Calculated properties

Within hybrid DFT (HSE06), vanadium (V, which isn't a vacancy) on Si's site next to interstitial C in 4H-SiC (space group P63mc) (4H polytype, charge +2, spin 1/2, on the quasi-cubic site of Si, about Cs symmetry, nucleus: Si with 4 C at 1.86 to 1.92 Å, 3.55 Å from the atom with the most spin, mean of 2 alike) (remark: the isotropic part lacks core polarization) is found to have a ²⁹Si A-tensor principal component of least magnitude of -49.1 MHz, a median-magnitude eigenvalue of A(²⁹Si) of -49.2 MHz and a largest-magnitude principal value of the ²⁹Si hyperfine tensor of -67.6 MHz.
Within hybrid DFT (HSE06), a La–P defect pair (La<sub>Hf</sub>–P<sub>Si</sub>) in hafnon (hafnium silicate) (charge -1, spin 1/2, about C1 symmetry, nucleus: Si with 4 O at 1.62 to 1.63 Å, 3.29 Å from the atom with the most spin) (remark: this charge is never the stable one; the isotropic part lacks core polarization) is found to have a ²⁹Si A-tensor principal component of least magnitude of 0.98 MHz, a median-magnitude eigenvalue of A(²⁹Si) of 2.94 MHz and a largest-magnitude principal value of the ²⁹Si hyperfine tensor of 3.04 MHz.
Interstitial Ir in beta-Si3N4 (space group P63/m) (charge -2, spin 1/2, about C3h symmetry, nucleus: Si with 4 N at 1.73 to 1.75 Å, 3.09 Å from the atom with the most spin, mean of 6 alike) was studied in hybrid DFT (HSE06) (remark: this charge is never the stable one; the isotropic part lacks core polarization), where its ²⁹Si A-tensor principal component of least magnitude equals 1.47 MHz, its median-magnitude eigenvalue of A(²⁹Si) equals 2.43 MHz and its largest-magnitude principal value of the ²⁹Si hyperfine tensor equals 2.54 MHz.
Within hybrid DFT (HSE06), an Au–Ge defect pair (Au<sub>Si</sub>–Ge<sub>Si</sub>) in silicon (charge +1, spin 1, about Cs symmetry, nucleus: Si with 4 Si at 2.34 to 2.36 Å, 3.88 Å from the atom with the most spin, mean of 2 alike) (remark: the ground state is unsure; the isotropic part lacks core polarization) is found to have a ²⁹Si A-tensor principal component of least magnitude of -2.35 MHz, a median-magnitude eigenvalue of A(²⁹Si) of -2.64 MHz and a largest-magnitude principal value of the ²⁹Si hyperfine tensor of -8.94 MHz.
Al on Si's site next to P on Si's site in Si2N2O (space group Cmc21) (charge -1, spin 1/2, about C1 symmetry, nucleus: Si with 1 O at 1.62 Å and 3 N at 1.70 to 1.72 Å, 3.03 Å from the atom with the most spin) was studied in hybrid DFT (HSE06) (remark: this charge is never the stable one; the isotropic part lacks core polarization), where its ²⁹Si A-tensor principal component of least magnitude equals 4.64 MHz, its median-magnitude eigenvalue of A(²⁹Si) equals 8.78 MHz and its largest-magnitude principal value of the ²⁹Si hyperfine tensor equals 9.66 MHz.